DFT results

V₄AuAlGe₂ (vanadium gold aluminum germanide) in P6̄m2 by LDA => volume 13.9 Å^3/atom
Ir-Ni compound Ir₈Ni₃ in C2/m, at p = 5 GPa by PET-MAD-S 1.6 (machine-learned potential) => volume 13.1 Å^3/atom